Calculated properties

| Compound | Space group | Case | Functional | Remark | Result |
|---|---|---|---|---|---|
| H-Ge(111) surface with each top Ge atom singly terminated | - | etch step (*Ge)3GeH + H2O(g) + H2O(g) → (*Ge)3Ge(OH) + H2(g) + H2O(g) (H2O replacing H, with a second H2O as the proton's relay), computational cell spanning 1.25 nm² in the surface plane | RPBE//r2SCAN+rVV10 | not checked against measurements | ΔE_ads of the co-adsorbed reactant pair (negative if favorable) 0.03 eV; reaction energy from separated reactants to separated products 0.10 eV; final-state energy relative to the separated reactants (products still adsorbed) 0.02 eV; energy change on desorption of both gaseous product molecules 0.08 eV |
| α-quartz SiO2 | P3221 | Mg substitutional on Si complexed with an Al substitutional on Si (Mg_Si–Al_Si), charge -1, C1 symmetry, local vibrational mode: the only one, an asymmetric O-O-Si stretch, in a phonon gap | DFT (r2SCAN) | its lab check passed, but had no case like this; may lie within the host's longitudinal optical band | Δω_harm (¹⁶O → ¹⁸O at the defect O) -29.5 cm^-1 |
| NH2/NH-terminated amorphous Si3N4 (4.3 NH2/nm², 4.3 NH/nm²) | - | reaction [C2H2N3]* + Ru(tmm)(CO)3 → [C2H2N3]Ru(tmm)(CO)2* + CO (Ru(tmm)(CO)3 = tricarbonyl(trimethylenemethane)ruthenium) at a full inhibitor layer of 1,2,4-triazole (bound by triazole + NH2* → C2H2N3* + NH3; 3.4 per nm²), less one molecule per cell,, 1.16 nm² periodic slab, gas held at 10 Pa | transition-state theory on optB88-vdW//r2SCAN+rVV10 | not checked against measurements; from a constrained structure, not a true saddle; its edge-sharing tetrahedra may be unusually reactive; one patch of a glass that a learned potential made; the slab has a lower form; with estimated vibrations | activation energy of the reaction from the adsorbed state, from the local Arrhenius slope at 250 °C 1.05 eV; log10[k(250 °C)/s⁻¹] for the adsorbed precursor state reacting 3.4; base-10 logarithm of the reverse rate coefficient in s⁻¹ at 250 °C 11.3; log10 of the reaction probability per impingement at T = 250 °C -6.0 |
| gas-phase reaction GaCl(NMe2)2 → GaCl(NMe2) + NMe2 | - | - | PBE0-D3(BJ) | not checked against measurements | bond dissociation enthalpy (BDE) at 298 K 289.5 kJ mol⁻¹; entropy of reaction at 298 K and 1 bar 192 J/(mol K) |
| gas-phase fragmentation of the SnCl4(PH3)⁻ anion to Cl⁻ and neutral SnCl3(PH3) | - | - | ωB97M-V//ωB97X-D3(BJ) | not checked against measurements | 0 K dissociation energy 2.35 eV |
| a-Ga-Zn-O (Ga:Zn = 5:1) containing an F_i defect | - | charge state -1, fluoride ion, F–Ga bond lengths 1.95 and 2.09 Å | DFT (r2SCAN) | a learned potential made the glass | highest harmonic wavenumber of the defect with the host atoms frozen 414 cm^-1; q_Bader of that F -0.81 e |
| aqueous-phase attack of the HF2⁻ ion that cleaves the Si–N bond of Si(NH2)2F-NH2 (a cluster representing silicon nitride) | - | 3 additional explicit H₂O, etchant at 1 mol L⁻¹, alternative pathway (associative) rather than the lowest found | LC-ωPBE-D3(BJ)/SMD//B3LYP-D4 | this method missed its lab check; ωB97M-V's Si-N barriers are far below those from measured etch rates | ΔG‡ at 25 °C (maximum rise in G from the reactants or any prior minimum) 43.8 kJ mol⁻¹ |
| GaN (gallium nitride) | P63mc | wurtzite, uniaxial compression along [2-1-10], all other stress components relaxed | HSE06 on r2SCAN geometries | not checked against measurements; in r2SCAN an instability sets in before the peak | estimated ideal compressive strength σc (stress at the r2SCAN peak strain) 178.3 GPa |
| Ru(0001)-(2×2) with 0.25 ML of O in hcp sites | - | I atom (bonded to Hf, and to Ru of the surface) of intact adsorbed HfI4, surface coverage 0.99 nm⁻² | r2SCAN+rVV10 | partly dissociated, with a bond stretched by over 18%; a bond of the surface opens | bonded I–Hf distance 2.85 Å; iodine–ruthenium bond distance to the surface 2.75 Å; z − z(top heavy atom of the adsorbate-free surface) 1.6 Å |
| Co | P63/mmc | B migration by the interstitial mechanism, ferromagnetic, at the highest saddle for diffusion within the (001) plane, B next to 6 Co | RPBE | - | d_min(B-Co) 1.79 Å; distance from B to the nearest ideal Co lattice site 1.25 Å; B hop length 2.52 Å |
| Ta adatom on Cu(111) | - | before reaction with the surface | DFT (PBEsol) | the same calculation in r2SCAN+rVV10 missed its lab check | adatom adsorption energy vs. free atom, sign chosen so that positive means bound 4.58 eV |
| electron-induced heterolytic cleavage SiH2(NH2)2 → SiH(NH2)2⁺ + H⁻ in the gas phase | - | - | B2GP-PLYP-D3(BJ)//ωB97X-D3(BJ) | not checked against measurements | minimum energy thermochemically required for the reaction at 0 K 9.17 eV |
| an isolated pair of neutral Cl and La atoms | - | lowest electronic state found, relative to the separate atoms | scalar-relativistic Hartree-Fock | not checked against measurements | interaction energy at a separation of 2 Å 0.014 eV; interaction energy at a separation of 2.2 Å -2.669 eV |
| InGaZnO4 quenched into the amorphous state at 270 K ps⁻¹ | - | O atom (bonded to 1 In, 2 Ga and 1 Zn; 3.15 Å from the defect) at interstitial H (charge -1; as H on metal; nearest metals Ga at 1.6 Å, Zn at 2.5 Å, Zn at 2.8 Å, Ga at 3.1 Å and Ga at 3.2 Å) | DFT (r2SCAN) | such values missed their lab check; a learned potential made the glass; usually not the lowest form at this charge; the sign means little, as η is near 1 | ¹⁷O quadrupolar coupling constant C_Q -1.07 MHz; η (EFG) 0.92 |
| p(2×2) asymmetric-dimer reconstruction of clean Si(100) | - | surface Si atom (bonded to 3 Si, and to F of the adsorbate; 0.3 Å below the adsorbate-free surface's top heavy atom; one of 2 alike) beside reacted XeF2 (split into Xe (with no bond to the surface) and 2 × F (on Si)), surface coverage 0.85 nm⁻² | r2SCAN on r2SCAN+rVV10 geometries | other products may be lower | Bader effective charge of silicon in the ground state 0.85 e; Bader charge on Si in the core-hole state, including the charge of the hole -0.24 e; range (max − min) of Si 2p3/2 shifts over like atoms in the initial-state approximation 0.28 eV |
| 4H-SiC | - | C monovacancy complexed with a F substitutional on C (V_C–F_C), 4H structure, complex on a C k-site and a second C k-site, net charge 0, spin state S = 1/2, approximate point group C1 | hybrid DFT (HSE06) | - | total carbon spin population 0.20 electrons; total fluorine spin population 0.10 electrons; total silicon spin population 0.70 electrons |
| the reaction AlI3* → AlI2* + I* on Al/Sc-terminated Al3Sc(111) | - | - | RPBE//rev-vdW-DF2 | this method puts whole depositions too far uphill | reaction energy with each species adsorbed separately -0.08 eV |
| cyclo[CH(SiCl)CHCHCHCH]* to cyclo[CH(Si)CHCHCHCH]* + Cl* over Ru/Si-terminated CsCl-type RuSi(110) | - | - | r2SCAN+rVV10//rev-vdW-DF2 | the same calculation in rev-vdW-DF2 missed its lab check | Ea from the adsorbed reactant 1.25 eV |
| P–Nb pair (neutral atoms, isolated) | - | state: lowest found, energy reference: free atoms | scalar-relativistic ωB97M-V | not checked against measurements | interaction energy at a separation of 1.8 Å -1.621 eV; interaction energy at a separation of 2 Å -3.424 eV |
| Al-doped ZnO (P63mc, 1.39% of Zn sites substituted, 5.9×10²⁰ cm⁻³) | - | periodically repeated neutral dopants, lattice constants fixed at the undoped r2SCAN values, no SOC | TASK on r2SCAN geometries | not checked against measurements | EF − E_CBM of the pure host at equal electron concentration with a homogeneous compensating background charge 0.793 eV |
| amorphous mixed oxide of indium, gallium and zinc in the atomic proportions 2:1:3 | - | 12 O atoms (those within 4 Å of the defect) at interstitial H (charge -1; as H on metal; nearest metals Ga at 1.7 Å, Zn at 2.0 Å, Zn at 2.4 Å, Zn at 2.8 Å and Zn at 3.2 Å) | DFT (r2SCAN) | not checked against measurements; a learned potential made the glass; usually not the lowest form at this charge; without the cell's charged background, about 0.2 eV higher per unit of positive charge | site-averaged initial-state O 1s CLBE shift relative to the same sites without the defect -0.11 eV |
| a shorted capacitor of tetragonal (P4mm) PbTiO3 (001) between Pd(001) electrodes | - | 17 cation planes thick, ending in TiO2, fcc Pd strained to fit the film, abrupt single-domain model | LDA on r2SCAN+rVV10 geometries | not checked against measurements; carriers spilled into the film in r2SCAN+rVV10, so barriers and fields reflect a pinned band edge, not the interface | electric field across the film thickness (negative when opposing the polarisation) -3.0 MV/cm |
| silicon oxidation by aqueous H2O2 in the cluster approximation (Si-Si bond of Si(OH)F2-SiH3) | - | reactants plus 3 explicit H2O, etchant conc. 1 M, multistep oxidative route | LC-ωPBE-D3(BJ)/SMD//B3LYP-D4 | this method missed its lab check | free energy of the pre-reaction complex with respect to the isolated reactants at 25 °C 24.8 kJ mol⁻¹; Gibbs energy of the addition intermediate at 25 °C measured from the isolated reactants 51.7 kJ mol⁻¹; free energy of the second transition state (Si–O bond forming, Si–Si and O–O bonds breaking, hydrogen transfer) with respect to the isolated reactants at 25 °C 93.5 kJ mol⁻¹; relative Gibbs energy of the post-reaction complex (25 °C, separated reactants as zero) -512.2 kJ mol⁻¹ |
| surface reaction CH2CO_ads → CHCO_ads + H_ads on single-crystal Ni(111) | - | - | RPBE//rev-vdW-DF2 | not checked against measurements | reaction energy with each species adsorbed separately -0.35 eV |
| the gas-phase ion-pair formation e⁻ + AlH2(NMe3) → AlH(NMe3)⁺ + H⁻ + e⁻ | - | - | PBE0-D3(BJ)//ωB97X-D3(BJ) | not checked against measurements | minimum energy thermochemically required for the reaction at 0 K 8.07 eV |
| amorphous In-Ga-Zn oxide (In:Ga:Zn = 10:1:1) | - | O atom (bonded to 4 In; 3.05 Å from the defect) at an O vacancy (charge +2; the missing O was bonded to 3 In; nearest metals In at 2.3 Å, In at 2.5 Å, In at 3.0 Å, In at 3.2 Å and In at 3.5 Å) | HSE06 on r2SCAN geometries | such values missed their lab check; a learned potential made the glass | ¹⁷O quadrupolar coupling constant C_Q -1.40 MHz |
| indium-doped tetragonal HfO2 (space group P42/nmc) with In on 6.25% of its cation sites and compensating vacancies on 1.56% of its O sites | - | in-plane cell vectors of the polar phase's (111) plane scaled by -2% biaxial strain, own orientation of lowest energy, one special quasi-random Hf30In2O63 cell | r2SCAN+rVV10 | the tetragonal cell is distorted, and is tetragonal only on average | ECN of In 5.8; mean bond distance of In to its bonded neighbours 2.180 Å; ECN of Hf 6.3; mean bond distance of Hf to its bonded neighbours 2.121 Å; ECN of O 3.2; mean bond distance of O to its bonded neighbours 2.125 Å |
| baddeleyite-type HfO2 | - | O monovacancy complexed with an In substitutional on Hf (V_O–In_Hf), O site with 3 Hf ligands, mean bond length 2.08 Å, net spin moment 0 μB when the charge is -1 and 1 μB when it is -2 | DFT (r2SCAN) | one charge would lose its carrier to a band; such energies were too low in their lab check | vertical excitation energy from the defect level to the CBM, initial charge state -2 0.78 eV |
| gaseous AlH2(EtCp) | - | 10 Pa diluted in 100 Pa N2 | unimolecular rate theory on PBE0-D3(BJ) | the same calculation in ωB97M-V missed its lab check on main-group rates | log10 of an upper bound on the total one-step unimolecular decomposition rate in s⁻¹ at 100 °C -13.9; log10 of an upper bound on the total one-step unimolecular decomposition rate in s⁻¹ at 200 °C -8.2; log10 of an upper bound on the total one-step unimolecular decomposition rate in s⁻¹ at 300 °C -4.4; log10 of an upper bound on the total one-step unimolecular decomposition rate in s⁻¹ at 400 °C -1.8; lower bound on decomposition temperature T_dec, defined by a total one-step unimolecular rate of 0.01 s⁻¹ 390 °C |
| AgCdSb (silver cadmium antimonide) | F-43m | structure optimized with r2SCAN | LAK + Boltzmann transport with a constant relaxation time | the same calculation in r2SCAN missed its lab check on Hall coefficients for a constant mean free path; without dispersion, so weakly bound layers or chains may lie too far apart; the mean Hall coefficient's sign depends on the scattering that is assumed | normal Hall coefficient at 295 K (low field, negative for n-type conduction) -3.19 ×10⁻¹⁰ m³/C |
| gaseous Ta(OH) | - | name: hydroxotantalum | PBE0-D3(BJ)//ωB97X-D3(BJ) | not checked against measurements | vertical ionisation energy (VIE) 6.71 eV; vertical electron affinity 0.44 eV; adiabatic electron affinity 0.59 eV; vertical detachment energy (VDE) of the anion 0.59 eV |
| disordered RuO2 layer on Ru(0001), with 3.8 OH per nm² (a model of ruthenium's native oxide) | - | reaction [C2H3O2]* + Ru(tmm)(CO)3 → [C2H3O2]Ru(tmm)(CO)2* + CO (Ru(tmm)(CO)3 = tricarbonyl(trimethylenemethane)ruthenium) at a full inhibitor layer of acetic acid (bound by AcOH + OH* → C2H3O2* + H2O; 3.8 per nm²), less one molecule per cell,, 1.57 nm² cell | rev-vdW-DF2//r2SCAN+rVV10 | not checked against measurements; an unconfirmed saddle; its electronic state is in doubt; one patch of a glass that a learned potential made; the reference layer relaxed to a lower form | apparent activation energy relative to the separated reactants 1.55 eV; energy barrier with respect to the adsorbed state 2.16 eV |